First-principles data

Within DFT-HSE06, CaLi2PH in Cmcm, #63 (remark: doubtful: it includes the strain energy of another functional's geometry) is found to have a formation energy per atom of -0.80 eV per atom.